Calculated properties

[derived from displacements and Berry phases for the dielectric response (r2SCAN)] NiTaVO6 [C2/m]: lowest polar transverse optical phonon frequency ωTO = 117 1/cm
[DFT-HSE06] Pt₄Ge₃Sb₂Te₃ [P1]: computed direct band gap = 0.61 eV
[DFT-r2SCAN] AlSi7C8 [F-43m], (100) surface: surface energy per unit area = 2.81 J/m^2
[DFT-r2SCAN] Tm₁₁S₁₄ [Cm]: minimum plasma energy ħω_p over all directions = 0.35 eV, largest plasma energy ħω_p along any direction = 3.12 eV, root mean square Fermi velocity = 4.57 10⁵ m/s, ρ0λ = 36.9 10⁻¹⁶ Ω m², resistivity–mean free path product along the most favorable axis = 24.6 10⁻¹⁶ Ω m², majority-minus-minority spin polarisation of the current = 0.00 %
[DFT-r2SCAN] Hf3InB4 [P-6m2]: formation energy per atom = -0.88 eV per atom
[DFT-HSE06] Ca₅Si₂N₆ [C2/m]: computed direct band gap = 3.76 eV
[Boltzmann equation in the hybrid HSE06, with B's mass set to 27] SiB₂O₅ [C2], temperature: 300, mass of: B, mass: 27.0: coherence fraction κC/κL at 300 K (HSE06 phonon BTE, one element's mass changed) = 0.75 %, four-phonon scattering fraction for heat-carrying phonons at 300 K (BTE, HSE06, one element's mass changed) = 5.5 %, Λ50% of κL accumulation (300 K, BTE, HSE06, one element's mass changed) = 150.4 nm, κ_lat(300 K) along the a axis from the BTE with HSE06 force constants and mass substitution on one element = 33.87 W/m-K, κL along b at 300 K (BTE, HSE06, one element's mass modified) = 27.42 W/m-K, c-axis lattice thermal conductivity κl at T = 300 K from Boltzmann transport with the HSE06 hybrid functional and a modified mass for one element = 46.08 W/m-K
[r2SCAN+rVV10] Ir₆Ga₂B [Fm-3m]: G = 120 GPa, Young's modulus E = 318 GPa